First-principles data

W3MoSe8 in Imm2
functional: r²SCAN+rVV10
calculated E_g (direct): 1.327 eV

Sn₃CrKO₈ in #8
functional: PBE+U
unit cell dimension a: 14.79 Å
lattice constant b: 3.207 Å
c-axis lattice parameter: 10.50 Å
conventional-cell β: 134.3 degrees

CsKO in F-43m, +1.6% biaxial strain in the (111) plane
functional: LDA
average volume per atom: 24.0 Å³/atom

Au₂K₂I₃Cl₃ in #42
functional: PBE
average volume per atom: 38.2 Å³/atom